Computed values

hexagonal Co3 Rh1 in P-6m2; PBEsol; electronic density of states near the Fermi level (within about 0.2 eV) 1.059 states/eV per atom; avg. Fermi velocity vF 3.147 10⁵ m/s; spin polarisation near the Fermi level -38.76 %; maximum site-projected spin moment 1.823 μ_B
trigonal Hf1 N3 Ta1 Ti1 in P3m1; r²SCAN; electronic density of states near the Fermi level (within about 0.2 eV) 0.376 states/eV per atom
rhombohedral Ge7 Si2 Sn1 in R3m, +2% biaxial strain in the (0001) plane, other dimensions held; PBE (remark: doubtful); electronic density of states near the Fermi level (within about 0.2 eV) 0.044 states/eV per atom
Zr4PtZn in C2/m, +2% biaxial strain in the (001) plane; PBE; electronic density of states near the Fermi level (within about 0.2 eV) 0.751 states/eV per atom
tetragonal Br4 Cu5 F1 in I4/mmm, at 3 GPa; rVV10; electronic density of states near the Fermi level (within about 0.2 eV) 0.094 states/eV per atom
Cd5Se2Te3 in C2/m; r²SCAN (remark: doubtful); electronic density of states near the Fermi level (within about 0.2 eV) 0.215 states/eV per atom
monoclinic Ag1 Cu2 Ni1 in P21/m, -3% biaxial strain in the (010) plane; r²SCAN (remark: doubtful); electronic density of states near the Fermi level (within about 0.2 eV) 0.413 states/eV per atom
rhombohedral Bi2 Fe1 O6 Ru1 in R3, +1.6% uniaxial strain along [0001]; PBE; electronic density of states near the Fermi level (within about 0.2 eV) 0.668 states/eV per atom; spin polarisation near the Fermi level 1.14 %; maximum site-projected spin moment 3.682 μ_B; energy difference ΔE with respect to the unstrained lattice 0.536 meV atom⁻¹; uniaxial stress σ (positive in tension) 1.045 GPa
tetragonal Cr1 N2 Zr1 in P4/mmm, +1.5% biaxial strain in the (001) plane; PBEsol; electronic density of states near the Fermi level (within about 0.2 eV) 0.370 states/eV per atom; avg. Fermi velocity vF 5.548 10⁵ m/s; spin polarisation near the Fermi level 23.27 %; maximum site-projected spin moment 2.595 μ_B; energy difference ΔE with respect to the unstrained lattice 7.891 meV atom⁻¹; mean biaxial stress (tension positive) 8.275 GPa
LiRhPtBi in F-43m; rSCAN (remark: doubtful: the average over energy may be far from the value at the Fermi level itself, and can even change the other way); electronic density of states near the Fermi level (within about 0.2 eV) 0.871 states/eV per atom
Fe2SSe in P21/m, -1% uniaxial strain along [100]; PBE (remark: doubtful); electronic density of states near the Fermi level (within about 0.2 eV) 0.432 states/eV per atom
orthorhombic Mo3 Nb3 Ti2 in Pmm2, +2.4% biaxial strain in the (010) plane, other dimensions held; r²SCAN; electronic density of states near the Fermi level (within about 0.2 eV) 1.258 states/eV per atom; energy difference ΔE with respect to the unstrained lattice 21.59 meV atom⁻¹; mean biaxial stress (tension positive) 8.700 GPa
tetragonal C1 Ge2 Si1 in P-4m2, +2% biaxial strain in the (100) plane, other dimensions held; PBEsol; electronic density of states near the Fermi level (within about 0.2 eV) 0.089 states/eV per atom; energy difference ΔE with respect to the unstrained lattice 10.73 meV atom⁻¹; mean biaxial stress (tension positive) 5.170 GPa
tetragonal Au1 Mg2 Ni1 in P4/mmm, -1% biaxial strain in the (110) plane; optB86b-vdW; electronic density of states near the Fermi level (within about 0.2 eV) 0.445 states/eV per atom; avg. Fermi velocity vF 6.824 10⁵ m/s
delta-TiCu in P4/mmm, +2.4% uniaxial strain along [100]; PBEsol; electronic density of states near the Fermi level (within about 0.2 eV) 1.169 states/eV per atom; avg. Fermi velocity vF 3.940 10⁵ m/s; energy difference ΔE with respect to the unstrained lattice -0.807 meV atom⁻¹; uniaxial stress σ (positive in tension) 0.040 GPa
tetragonal Ge2 Zn3 in P4/mbm, at 8 GPa; PBE; electronic density of states near the Fermi level (within about 0.2 eV) 0.357 states/eV per atom
PtAgCu4 in Pm, on the lattice of NiAgCu4; LDA; electronic density of states near the Fermi level (within about 0.2 eV) 0.301 states/eV per atom
hexagonal Re1 Se4 Sn1 in P-6m2, -0.8% biaxial strain in the (0001) plane; PBE; electronic density of states near the Fermi level (within about 0.2 eV) 0.588 states/eV per atom
MgCuO2 in R-3m; PBEsol; electronic density of states near the Fermi level (within about 0.2 eV) 1.386 states/eV per atom; avg. Fermi velocity vF 1.293 10⁵ m/s; maximum site-projected spin moment 0.000 μ_B
tetragonal Ge1 Ni6 Si1 in P4/mmm; optB88-vdW (remark: doubtful); electronic density of states near the Fermi level (within about 0.2 eV) 0.485 states/eV per atom
CoPd in P-6m2, on the lattice of CoFe; r2SCAN+rVV10; electronic density of states near the Fermi level (within about 0.2 eV) 0.627 states/eV per atom; avg. Fermi velocity vF 4.944 10⁵ m/s; spin polarisation near the Fermi level -68.36 %; maximum site-projected spin moment 1.812 μ_B; vs observed: unstrained CoPd (phase not stated): ordered moment 1.97 μB (for Co, neutron diffraction)
tetragonal Fe1 O6 Sn1 Sr2 in P4/mmm; PBEsol (remark: doubtful); electronic density of states near the Fermi level (within about 0.2 eV) 0.115 states/eV per atom; spin polarisation near the Fermi level -15.35 %
Au3CuSn4 in P-3m1, +2.4% uniaxial strain along [1-100], other dimensions held; PBEsol; electronic density of states near the Fermi level (within about 0.2 eV) 0.351 states/eV per atom; energy difference ΔE with respect to the unstrained lattice 3.756 meV atom⁻¹; uniaxial stress σ (positive in tension) 2.508 GPa
WC-type niobium(III) nitride; revTPSS; electronic density of states near the Fermi level (within about 0.2 eV) 0.101 states/eV per atom; relative energy vs. the wurtzite polymorph -513.6 meV atom⁻¹